Simulation summary

Q: What does r²SCAN give for a neutral S vacancy defect in chalcopyrite copper gallium sulfide (sulfur-rich environment)?
A: The energy of formation is 3.0 eV.

Task: estimate the HSE result for a Sr substitutional on Hf complexed with a Mg substitutional on Hf in monoclinic hafnia (remark: Mg_Hf–Sr_Hf(-4) may not be converged).
Answer: magnetic moment (q = -4) 0 μ_B

Task: estimate the r²SCAN with HSE06 band edges result for Si on Zn's site in chalcopyrite ZnSiP2 (space group I-42d).
Answer: FWHM at 300 K of the luminescence from hole capture by a centre of charge +1 0.31 eV

Q: What does HSE give for vanadium tetrafluoride (space group I4/mmm, No. 139)?
A: The calculated single-layer band gap is 3.97 eV.

Q: What does HSE give for an Al substitutional on Hf complexed with an Al substitutional on Hf in HZO (space group Pc, No. 7) (ordered alloy structure) (remark: the host may rearrange around Al_Hf–Al_Hf(0); the host may rearrange around Al_Hf(+1))?
A: The pairing energy for Fermi level at the host's own trapped hole's level (positive if bound) is 1.12 eV.

Task: estimate the r²SCAN result for a V<sub>2</sub>NiRh<sub>3</sub>(131) slab (space group Cmmm, No. 65) (V<sub>2</sub>NiRh<sub>3</sub> termination above V<sub>2</sub>NiRh<sub>3</sub>).
Answer: displacement of surface vanadium atoms away from the middle of the slab -0.06 Å, displacement of surface rhodium atoms away from the middle of the slab -0.05 Å and displacement of surface nickel atoms away from the middle of the slab -0.06 Å

Q: What does r²SCAN with HSE06 band edges give for an O vacancy defect in Ba(ClO<sub>3</sub>)<sub>2</sub>·H<sub>2</sub>O (space group C2/c, No. 15) (4e (0, 0.8, 0.25), μ<sub>i</sub> from equilibrium with the host's decomposition phases) (remark: further charges may be stable)?
A: The defect formation enthalpy with the Fermi energy at midgap is 3.19 eV.

Q: What does HSE give for an yttrium scandate(0001) slab (space group R-3, No. 148) (Sc termination above 3 O, from the bulk band edges)?
A: The IP is 4.9 eV.